{"formula": "Y2Rh5SnSi2", "sg": "P4/mbm", "xc": "DFT-r2SCAN", "cell volume per atom [Å³/atom]": 17}
{"formula": "Mo2Ni6Ir", "sg": "Fmmm", "xc": "DFT-r2SCAN", "cell volume per atom [Å³/atom]": 12}
{"formula": "CsCuHfS3", "sg": "Cmcm", "xc": "DFT-r2SCAN", "cell volume per atom [Å³/atom]": 24}
{"formula": "Ag6CuS4", "sg": "C2", "xc": "DFT-r2SCAN", "cell volume per atom [Å³/atom]": 19}
{"formula": "TaFeB", "sg": "Pmma", "xc": "DFT-r2SCAN", "cell volume per atom [Å³/atom]": 11}
{"formula": "PtAgSb6", "sg": "C2/m", "xc": "r2SCAN+rVV10", "cell volume per atom [Å³/atom]": 28}
{"formula": "RhIrPd", "sg": "P-3m1", "xc": "DFT-r2SCAN", "cell volume per atom [Å³/atom]": 14}
{"formula": "Fe2Al5", "sg": "P63/mmc", "xc": "DFT-r2SCAN", "cell volume per atom [Å³/atom]": 14}
{"formula": "MgInF6", "sg": "Fm-3m", "xc": "DFT-r2SCAN", "cell volume per atom [Å³/atom]": 16}
{"formula": "DyEr2In3Te6", "sg": "C2/m", "xc": "r2SCAN+rVV10", "cell volume per atom [Å³/atom]": 33}
{"formula": "Ba8Y4CuW3O24", "sg": "I4/mmm", "xc": "DFT-r2SCAN", "cell volume per atom [Å³/atom]": 15}
{"formula": "La3Pt4Au2", "sg": "C2/m", "xc": "DFT-r2SCAN", "cell volume per atom [Å³/atom]": 23}